Relaxed structures from a DFT study of these cases:
- the reaction Sn* + F* + Hacnac(g) → Sn(acnac)* + HF(g) (acnac = 4-iminopent-2-en-2-olate) at a top Sn atom (originally bonded to 6 F) on SnF4(001)
- the reaction Sn(acnac)* + 3 F* → Sn vacancy + SnF3(acnac)(g) (acnac = 4-iminopent-2-en-2-olate) at a top Sn atom (originally bonded to 6 F) on SnF4(001)
- the reaction Sn* + 4 F* → Sn vacancy + SnF4(g) at a top Sn atom (originally bonded to 6 F) on SnF4(001)
- the reaction Sn* + 4 F* + Hacnac(g) → Sn vacancy + SnF3(acnac)(g) + HF(g) (acnac = 4-iminopent-2-en-2-olate) at a top Sn atom (originally bonded to 6 F) on SnF4(001)
- the etch reaction SnF4(s) + Hacnac(g) → SnF3(acnac)(g) + HF(g) (acnac = 4-iminopent-2-en-2-olate) of bulk SnF4 (I4/mmm)
- a top Sn atom (originally bonded to 6 F) carrying 1 acnac (the surface has 1 F fewer; acnac = 4-iminopent-2-en-2-olate) on SnF4(001)

They can include metastable forms and reference structures, such as a clean host or a free molecule. Learned potentials proposed many of the starting structures, and made any amorphous part.

A slab (C5F119H8NOSn30), relaxed in r2SCAN+rVV10 with the first 40 atoms held:
164
Lattice="12.8433 0 0 0.0001 12.8432 0 0 0 30" pbc="T T F"
F 6.421 -0.001 6
F 2.568 1.284 6
F 11.558 2.568 6
F 7.705 3.852 6
F 3.853 5.136 6
F 0 6.421 6
F 8.99 7.705 6
F 5.137 8.99 6
F 1.284 10.274 6
F 10.274 11.558 6
Sn 6.421 -0.001 7.871
F 4.495 0.642 7.851
F 10.916 0.641 7.852
Sn 2.568 1.284 7.872
F 0.641 1.926 7.852
F 7.064 1.926 7.851
Sn 11.558 2.568 7.872
F 3.21 3.21 7.852
F 9.632 3.211 7.852
Sn 7.705 3.852 7.872
F 5.779 4.495 7.852
F 12.201 4.494 7.852
Sn 3.852 5.137 7.872
F 1.926 5.779 7.852
F 8.348 5.779 7.852
Sn -0.001 6.421 7.871
F 4.495 7.063 7.851
F 10.916 7.063 7.852
Sn 8.99 7.705 7.872
F 0.642 8.347 7.852
F 7.063 8.348 7.852
Sn 5.137 8.989 7.872
F 3.21 9.632 7.852
F 9.633 9.632 7.852
Sn 1.284 10.274 7.872
F 5.779 10.916 7.852
F 12.201 10.916 7.852
Sn 10.274 11.558 7.872
F 1.927 12.2 7.852
F 8.348 12.2 7.852
F 0.01 0.002 9.803
F 2.574 1.284 9.761
F 8.963 1.281 9.815
F 11.557 2.57 9.761
F 1.289 3.85 9.818
F 7.706 3.847 9.761
F 3.854 5.13 9.761
F 10.277 5.139 9.805
F 0 6.419 9.761
F 6.419 6.413 9.809
F 2.564 7.692 9.803
F 8.987 7.707 9.761
F 5.137 8.996 9.762
F 11.564 8.99 9.802
F 1.289 10.276 9.761
F 7.697 10.289 9.803
F 3.868 11.577 9.82
F 10.266 11.561 9.762
F 6.422 12.841 9.761
F 5.149 2.545 9.877
Sn -0.001 0 11.694
F 10.924 0.648 11.657
Sn 8.996 1.285 11.703
F 0.654 1.924 11.712
F 3.211 3.2 11.721
F 9.625 3.219 11.693
Sn 1.288 3.85 11.708
F 5.793 4.487 11.713
F 12.204 4.491 11.702
Sn 10.278 5.139 11.695
F 1.927 5.778 11.707
F 8.346 5.771 11.7
Sn 6.421 6.416 11.699
F 4.49 7.05 11.693
F 10.92 7.065 11.687
Sn 2.568 7.704 11.693
F 0.641 8.347 11.701
F 7.054 8.344 11.68
Sn 11.559 8.992 11.693
F 3.195 9.628 11.666
F 9.633 9.632 11.676
Sn 7.704 10.271 11.692
F 12.217 10.911 11.683
F 5.79 10.953 11.742
Sn 3.849 11.554 11.709
F 1.928 12.22 11.701
F 8.312 12.212 11.746
F 4.509 0.633 11.777
F 7.062 1.904 11.779
Sn 5.141 2.562 11.768
F 12.825 0.017 13.583
F 9.095 1.298 13.584
F 1.299 3.864 13.598
F 3.871 5.144 13.639
F 10.282 5.149 13.585
F 6.42 6.419 13.59
F 12.826 6.421 13.646
F 2.556 7.717 13.584
F 8.993 7.675 13.62
F 5.096 8.974 13.598
F 11.546 8.978 13.583
F 7.722 10.223 13.575
F 3.781 11.481 13.588
F 10.331 11.548 13.577
F 2.616 1.289 13.725
F 11.585 2.589 13.658
F 5.111 2.651 13.658
F 7.701 3.841 13.694
F 1.224 10.307 13.667
F 6.243 0.269 14.031
F 8.294 12.169 15.382
Sn 11.586 2.571 15.545
Sn 3.874 5.156 15.523
F 1.936 5.79 15.541
Sn 0 6.431 15.533
F 4.498 7.101 15.548
Sn 8.966 7.708 15.506
F 7.038 8.349 15.531
Sn 5.115 9.059 15.486
F 9.613 9.632 15.522
F 5.835 10.917 15.498
Sn 10.189 11.59 15.462
F 10.912 0.649 15.567
Sn 2.591 1.262 15.615
F 0.68 1.977 15.584
F 3.254 3.208 15.633
F 9.738 3.401 15.614
Sn 7.746 3.828 15.583
F 5.796 4.473 15.629
F 12.262 4.491 15.605
F 8.314 5.79 15.59
F 10.896 7.046 15.587
F 0.621 8.362 15.551
F 3.171 9.683 15.577
Sn 1.22 10.306 15.554
F 12.106 10.893 15.626
F 1.678 12.273 15.646
F 4.23 0.114 15.693
F 7.585 1.836 15.668
Sn 6.337 0.134 15.923
O 5.549 1.629 17.144
F 11.572 2.516 17.423
F 3.829 5.246 17.4
F 0.021 6.453 17.409
F 8.947 7.775 17.386
F 5.155 9.055 17.372
F 1.246 10.25 17.431
F 10.068 11.587 17.353
F 2.529 1.349 17.496
F 7.717 3.904 17.467
H 7.408 11.18 17.528
N 6.928 12.063 17.651
C 5.677 1.777 18.428
H 5.49 3.877 18.559
H 3.975 2.999 18.689
C 6.95 12.541 18.89
C 5.025 2.987 18.985
C 6.355 0.9 19.265
H 8.747 11.779 19.699
H 7.391 10.66 19.803
C 7.673 11.71 19.897
H 5.104 3.023 20.068
H 6.411 1.169 20.308
H 7.476 12.049 20.91

A slab (C5F119H8NOSn30), relaxed in r2SCAN+rVV10 with the first 40 atoms held:
164
Lattice="12.8433 0 0 0.0001 12.8432 0 0 0 30" pbc="T T F"
F 6.421 -0.001 6
F 2.568 1.284 6
F 11.558 2.568 6
F 7.705 3.852 6
F 3.853 5.136 6
F 0 6.421 6
F 8.99 7.705 6
F 5.137 8.99 6
F 1.284 10.274 6
F 10.274 11.558 6
Sn 6.421 -0.001 7.871
F 4.495 0.642 7.851
F 10.916 0.641 7.852
Sn 2.568 1.284 7.872
F 0.641 1.926 7.852
F 7.064 1.926 7.851
Sn 11.558 2.568 7.872
F 3.21 3.21 7.852
F 9.632 3.211 7.852
Sn 7.705 3.852 7.872
F 5.779 4.495 7.852
F 12.201 4.494 7.852
Sn 3.852 5.137 7.872
F 1.926 5.779 7.852
F 8.348 5.779 7.852
Sn -0.001 6.421 7.871
F 4.495 7.063 7.851
F 10.916 7.063 7.852
Sn 8.99 7.705 7.872
F 0.642 8.347 7.852
F 7.063 8.348 7.852
Sn 5.137 8.989 7.872
F 3.21 9.632 7.852
F 9.633 9.632 7.852
Sn 1.284 10.274 7.872
F 5.779 10.916 7.852
F 12.201 10.916 7.852
Sn 10.274 11.558 7.872
F 1.927 12.2 7.852
F 8.348 12.2 7.852
F 6.422 0 9.761
F 2.573 1.284 9.761
F 8.975 1.274 9.803
F 5.139 2.542 9.815
F 11.556 2.565 9.761
F 7.703 3.844 9.762
F 1.282 3.855 9.806
F 3.851 5.135 9.761
F 10.274 5.142 9.802
F 0.002 6.422 9.761
F 6.419 6.432 9.803
F 2.571 7.71 9.817
F 8.988 7.71 9.761
F 5.136 8.995 9.761
F 11.571 8.986 9.803
F 1.291 10.275 9.761
F 7.687 10.29 9.82
F 10.267 11.559 9.762
F 0.008 12.841 9.81
F 3.876 11.571 9.877
Sn 0.005 -0.001 11.7
F 10.92 0.634 11.681
Sn 8.993 1.283 11.691
F 0.651 1.924 11.702
F 7.052 1.89 11.746
Sn 5.136 2.574 11.703
F 3.202 3.203 11.695
F 9.631 3.212 11.677
Sn 1.281 3.856 11.696
F 5.774 4.502 11.657
F 12.199 4.497 11.687
Sn 10.272 5.138 11.693
F 1.93 5.782 11.703
F 8.352 5.793 11.684
Sn 6.421 6.421 11.693
F 4.496 7.074 11.712
F 10.917 7.062 11.701
Sn 2.57 7.71 11.706
F 0.642 8.348 11.707
F 7.044 8.349 11.7
Sn 11.56 8.99 11.693
F 3.219 9.633 11.72
F 9.635 9.616 11.666
Sn 7.709 10.27 11.708
F 12.215 10.911 11.692
F 1.934 12.215 11.715
F 8.311 12.211 11.743
F 4.514 0.641 11.78
F 5.788 10.932 11.777
Sn 3.859 11.562 11.768
F 0 -0.001 13.591
F 9.041 1.302 13.574
F 11.593 2.571 13.621
F 5.126 2.674 13.584
F 1.273 3.86 13.586
F 7.711 3.906 13.585
F 10.285 5.124 13.583
F 6.404 6.403 13.583
F 12.841 6.403 13.646
F 2.556 7.721 13.596
F 11.547 8.977 13.584
F 7.782 10.201 13.587
F 1.272 10.296 13.641
F 10.299 11.515 13.591
F 2.58 1.277 13.703
F 3.835 5.159 13.66
F 8.958 7.646 13.666
F 5.13 9.036 13.716
F 3.77 11.53 13.659
F 6.143 12.675 14.025
F 7.1 1.869 15.398
F 10.913 0.617 15.53
Sn 11.557 2.545 15.508
F 9.635 3.195 15.52
Sn 7.676 3.768 15.471
Sn 3.848 5.163 15.547
Sn 12.833 6.422 15.533
F 0.627 8.358 15.539
Sn 1.262 10.296 15.525
Sn 10.201 11.538 15.479
F 8.343 12.25 15.468
Sn 2.596 1.322 15.592
F 0.632 1.89 15.6
F 3.014 3.317 15.623
F 5.77 4.485 15.578
F 12.221 4.474 15.591
F 8.368 5.688 15.627
F 1.93 5.843 15.6
F 10.901 7.039 15.553
F 4.447 7.099 15.578
Sn 8.958 7.643 15.553
F 6.992 8.107 15.642
Sn 5.156 9.011 15.605
F 9.585 9.593 15.575
F 3.209 9.674 15.629
F 12.159 10.921 15.558
F 1.945 12.217 15.634
F 4.59 1.178 15.665
F 6.292 10.657 15.69
Sn 6.282 12.765 15.918
O 4.773 11.999 17.137
F 11.485 2.523 17.388
F 7.689 3.648 17.36
F 3.896 5.162 17.425
F 12.814 6.445 17.409
F 9.012 7.674 17.43
F 1.175 10.248 17.402
F 10.187 11.587 17.367
H 8.111 0.935 17.521
F 2.522 1.291 17.476
F 5.071 8.955 17.488
N 7.224 0.462 17.645
C 4.68 12.033 18.432
H 2.577 11.899 18.575
H 3.414 10.359 18.674
C 6.819 0.356 18.904
C 3.456 11.404 18.987
C 5.622 12.596 19.283
H 7.876 1.999 19.734
H 8.717 0.455 19.858
C 7.737 0.933 19.931
H 3.431 11.463 20.072
H 5.406 12.561 20.34
H 7.348 0.801 20.936

A slab (C5F119H8NOSn30), relaxed in r2SCAN+rVV10 with the first 40 atoms held:
164
Lattice="12.8433 0 0 0.0001 12.8432 0 0 0 30" pbc="T T F"
F 6.421 -0.001 6
F 2.568 1.284 6
F 11.558 2.568 6
F 7.705 3.852 6
F 3.853 5.136 6
F 0 6.421 6
F 8.99 7.705 6
F 5.137 8.99 6
F 1.284 10.274 6
F 10.274 11.558 6
Sn 6.421 -0.001 7.871
F 4.495 0.642 7.851
F 10.916 0.641 7.852
Sn 2.568 1.284 7.872
F 0.641 1.926 7.852
F 7.064 1.926 7.851
Sn 11.558 2.568 7.872
F 3.21 3.21 7.852
F 9.632 3.211 7.852
Sn 7.705 3.852 7.872
F 5.779 4.495 7.852
F 12.201 4.494 7.852
Sn 3.852 5.137 7.872
F 1.926 5.779 7.852
F 8.348 5.779 7.852
Sn -0.001 6.421 7.871
F 4.495 7.063 7.851
F 10.916 7.063 7.852
Sn 8.99 7.705 7.872
F 0.642 8.347 7.852
F 7.063 8.348 7.852
Sn 5.137 8.989 7.872
F 3.21 9.632 7.852
F 9.633 9.632 7.852
Sn 1.284 10.274 7.872
F 5.779 10.916 7.852
F 12.201 10.916 7.852
Sn 10.274 11.558 7.872
F 1.927 12.2 7.852
F 8.348 12.2 7.852
F 2.578 1.278 9.762
F 8.988 1.276 9.81
F 5.137 2.557 9.803
F 11.562 2.562 9.761
F 1.284 3.846 9.82
F 7.706 3.844 9.762
F 3.851 5.133 9.761
F 10.28 5.139 9.812
F 0.001 6.422 9.761
F 6.42 6.427 9.802
F 2.564 7.709 9.82
F 8.989 7.713 9.761
F 5.135 9 9.762
F 11.565 8.995 9.821
F 1.284 10.278 9.761
F 7.697 10.287 9.807
F 3.858 11.562 9.825
F 10.264 11.56 9.762
F 0.001 12.84 9.833
F 6.42 12.842 9.759
F 4.548 0.625 11.742
F 10.912 0.625 11.709
Sn 8.996 1.289 11.699
F 0.665 1.915 11.719
F 7.052 1.884 11.719
Sn 5.138 2.575 11.691
F 3.207 3.193 11.7
F 9.662 3.204 11.684
Sn 1.284 3.85 11.71
F 5.781 4.5 11.674
F 12.203 4.488 11.705
Sn 10.276 5.139 11.703
F 1.922 5.778 11.701
F 8.356 5.797 11.68
Sn 6.423 6.423 11.693
F 4.494 7.066 11.694
F 10.922 7.063 11.701
Sn 2.567 7.703 11.71
F 0.641 8.356 11.718
F 7.048 8.354 11.689
Sn 11.558 8.99 11.712
F 3.192 9.637 11.709
F 9.632 9.635 11.691
Sn 7.708 10.271 11.696
F 12.183 10.921 11.723
F 5.79 10.956 11.747
Sn 3.847 11.557 11.714
F 1.926 12.205 11.717
F 8.293 12.22 11.736
Sn -0.001 12.842 11.724
F 8.994 1.297 13.585
F 5.162 2.594 13.574
F 1.303 3.846 13.599
F 7.772 3.883 13.556
F 10.298 5.134 13.59
F 3.85 5.156 13.628
F 6.419 6.427 13.58
F 2.547 7.709 13.598
F 8.973 7.687 13.641
F 5.077 8.99 13.636
F 11.529 8.987 13.6
F 7.703 10.257 13.582
F 3.851 11.556 13.602
F 12.836 12.839 13.613
F 2.675 1.22 13.704
F 11.632 2.524 13.664
F 12.841 6.408 13.662
F 1.214 10.319 13.697
F 10.151 11.562 13.681
Sn 7.733 3.713 15.446
F 5.824 10.944 15.383
F 7.066 1.891 15.499
F 3.282 3.2 15.541
F 5.83 4.519 15.521
Sn 3.894 5.14 15.517
Sn 12.838 6.406 15.549
Sn 8.928 7.643 15.528
Sn 5.075 9.045 15.525
F 10.861 0.618 15.587
F 4.77 0.66 15.57
Sn 2.781 1.218 15.589
F 0.767 1.867 15.611
Sn 11.661 2.497 15.552
F 9.72 3.198 15.568
F 12.25 4.454 15.592
F 8.349 5.694 15.556
F 1.94 5.773 15.589
F 10.889 7.043 15.577
F 4.464 7.091 15.559
F 7.003 8.311 15.553
F 0.593 8.354 15.578
F 3.122 9.647 15.596
F 9.535 9.606 15.618
Sn 1.164 10.317 15.584
F 12.046 10.942 15.607
Sn 10.044 11.585 15.566
F 8.113 12.27 15.601
F 1.952 12.2 15.654
Sn 6.235 12.438 16.727
F 11.626 2.49 17.43
F 7.701 3.753 17.357
F 3.916 5.118 17.395
F 12.823 6.415 17.425
F 8.93 7.625 17.409
F 5.107 8.998 17.399
F 10.087 11.603 17.448
F 2.777 1.344 17.458
F 1.128 10.284 17.457
F 4.584 11.896 17.546
O 7.208 10.966 17.74
H 6.923 1.986 17.784
N 6.914 1.001 18.03
H 8.943 9.445 19.044
C 7.596 11.063 18.972
C 7.422 0.699 19.224
H 7.283 9.019 19.397
H 8.489 2.51 19.551
C 8.046 9.781 19.568
C 7.653 12.249 19.698
C 7.777 1.872 20.081
H 6.887 2.475 20.271
H 8.261 9.875 20.629
H 8.023 12.171 20.709
H 8.211 1.557 21.025

A slab (C5F119H8NOSn30), relaxed in r2SCAN+rVV10 with the first 40 atoms held:
164
Lattice="12.8433 0 0 0.0001 12.8432 0 0 0 30" pbc="T T F"
F 6.421 -0.001 6
F 2.568 1.284 6
F 11.558 2.568 6
F 7.705 3.852 6
F 3.853 5.136 6
F 0 6.421 6
F 8.99 7.705 6
F 5.137 8.99 6
F 1.284 10.274 6
F 10.274 11.558 6
Sn 6.421 -0.001 7.871
F 4.495 0.642 7.851
F 10.916 0.641 7.852
Sn 2.568 1.284 7.872
F 0.641 1.926 7.852
F 7.064 1.926 7.851
Sn 11.558 2.568 7.872
F 3.21 3.21 7.852
F 9.632 3.211 7.852
Sn 7.705 3.852 7.872
F 5.779 4.495 7.852
F 12.201 4.494 7.852
Sn 3.852 5.137 7.872
F 1.926 5.779 7.852
F 8.348 5.779 7.852
Sn -0.001 6.421 7.871
F 4.495 7.063 7.851
F 10.916 7.063 7.852
Sn 8.99 7.705 7.872
F 0.642 8.347 7.852
F 7.063 8.348 7.852
Sn 5.137 8.989 7.872
F 3.21 9.632 7.852
F 9.633 9.632 7.852
Sn 1.284 10.274 7.872
F 5.779 10.916 7.852
F 12.201 10.916 7.852
Sn 10.274 11.558 7.872
F 1.927 12.2 7.852
F 8.348 12.2 7.852
F 0.005 0.001 9.819
F 6.421 0 9.759
F 2.58 1.282 9.762
F 8.983 1.282 9.808
F 5.144 2.557 9.824
F 11.56 2.565 9.761
F 1.286 3.846 9.825
F 7.706 3.843 9.762
F 3.853 5.128 9.76
F 10.278 5.137 9.815
F 6.42 6.414 9.815
F 12.842 6.419 9.761
F 2.563 7.697 9.815
F 8.99 7.708 9.761
F 5.135 8.996 9.762
F 11.558 8.994 9.817
F 1.281 10.279 9.761
F 7.702 10.282 9.807
F 3.855 11.566 9.805
F 10.264 11.564 9.762
F 4.551 0.619 11.742
F 10.92 0.637 11.691
Sn 9 1.285 11.696
F 0.67 1.916 11.716
F 7.058 1.886 11.746
Sn 5.138 2.568 11.713
F 3.216 3.208 11.712
F 9.646 3.208 11.698
Sn 1.286 3.85 11.716
F 5.791 4.487 11.706
F 12.204 4.491 11.71
Sn 10.277 5.139 11.706
F 1.927 5.774 11.71
F 8.351 5.78 11.699
Sn 6.42 6.419 11.705
F 4.485 7.036 11.693
F 10.916 7.066 11.703
Sn 2.566 7.7 11.705
F 0.636 8.346 11.703
F 7.06 8.344 11.684
Sn 11.558 8.992 11.708
F 3.183 9.633 11.679
F 9.632 9.643 11.697
Sn 7.704 10.268 11.696
F 12.175 10.926 11.706
F 5.789 10.954 11.721
Sn 3.847 11.55 11.694
F 1.931 12.218 11.706
F 8.292 12.219 11.731
Sn 0.002 12.842 11.71
F 12.837 0.005 13.599
F 9.02 1.284 13.583
F 5.166 2.563 13.6
F 1.304 3.853 13.604
F 7.759 3.86 13.64
F 10.295 5.136 13.594
F 6.43 6.416 13.592
F 2.54 7.707 13.592
F 8.978 7.709 13.645
F 5.079 8.946 13.565
F 11.529 8.997 13.596
F 1.186 10.303 13.638
F 7.68 10.267 13.582
F 3.837 11.53 13.578
F 2.71 1.291 13.696
F 11.638 2.537 13.653
F 3.876 5.137 13.688
F 12.842 6.432 13.664
F 10.16 11.604 13.668
F 7.131 1.864 15.39
Sn 11.687 2.531 15.54
Sn 7.771 3.801 15.528
Sn 8.942 7.711 15.534
Sn 5.092 9.12 15.455
F 3.101 9.638 15.543
Sn 1.167 10.345 15.526
F 5.74 10.948 15.504
F 1.958 12.218 15.535
F 4.719 0.484 15.571
F 10.891 0.652 15.612
Sn 2.801 1.246 15.581
F 0.79 1.902 15.594
F 3.304 3.22 15.646
F 9.734 3.203 15.567
F 5.846 4.513 15.585
F 12.248 4.489 15.577
Sn 3.913 5.184 15.576
F 1.948 5.798 15.595
F 8.375 5.76 15.569
Sn 0.002 6.439 15.552
F 4.496 7.138 15.571
F 10.894 7.076 15.586
F 7.004 8.333 15.563
F 0.58 8.389 15.589
F 9.544 9.661 15.576
F 12.055 10.975 15.583
Sn 10.057 11.633 15.552
F 8.109 12.26 15.598
Sn 6.525 0.436 16.734
F 11.689 2.537 17.42
F 7.809 3.829 17.403
F 3.908 5.22 17.449
F 12.833 6.43 17.427
F 8.934 7.732 17.413
F 5.058 9.114 17.366
F 1.181 10.37 17.404
F 10.094 11.587 17.435
F 2.716 1.146 17.45
F 5.555 1.879 17.548
O 8.2 0.992 17.742
H 5.59 10.972 17.788
N 6.199 11.747 18.031
C 8.465 0.659 18.967
H 10.526 1.086 19.014
C 6.798 11.66 19.219
H 9.499 2.451 19.392
H 6.314 9.601 19.505
C 9.622 1.379 19.553
C 7.787 12.527 19.69
C 6.343 10.526 20.082
H 5.325 10.721 20.43
H 9.746 1.163 20.611
H 8.14 12.345 20.693
H 6.993 10.399 20.943

A molecule (C5F3H8NOSn), relaxed in r2SCAN+rVV10:
19
C5F3H8NOSn
Sn -1.72 1.557 -0.635
F -1.056 3.34 -0.688
F -2.617 1.609 -2.341
F -3.28 1.292 0.424
O -0.576 1.249 1.078
C 0.325 0.371 1.324
C 0.921 0.463 2.692
C 0.757 -0.611 0.433
C 0.283 -0.795 -0.867
C 0.857 -1.892 -1.71
N -0.659 -0.043 -1.421
H 0.124 0.377 3.432
H 1.673 -0.302 2.87
H 1.365 1.452 2.819
H 1.526 -1.286 0.777
H 1.584 -2.484 -1.161
H 0.06 -2.549 -2.064
H 1.345 -1.465 -2.59
H -0.913 -0.283 -2.371
